Compound  Case  Theory  Remark  O-Mo bond distance [Å]  Adsorbate–surface O–C bond length [Å]  Perpendicular height above the outermost heavy atom of the adsorbate-free substrate [Å]
clean, symmetrically dimerized (2×1) diamond(100) surface  O atom (bonded to Mo, and to C of the surface) of intact adsorbed MoO2Cl2, adsorbed at an areal density of 0.99/nm²  r²SCAN+rVV10  partly dissociated, with a bond stretched by over 18%  1.97  1.41  1.4